PBEsol gives α-chromia ((101̄0) plane strained biaxially by +1%) (remark: doubtful) a hole conductivity effective mass (directional harmonic mean) of 2.404 m_0.